An added Cl atom (bonded to 1 Si at 2.02 Å; 4.0 Å into the amorphous SiO2 from the interface) at an O dangling bond (backed by one Si) with Cl in place of the O (charge 0; 4.0 Å into the amorphous SiO2 from the interface) in a stack of SiO2/Si(001) was studied in hybrid DFT (HSE06) (remark: one small model of the interface), where its intrinsic-atomic-orbital (IAO) charge of Cl (ground state) equals -0.29 e.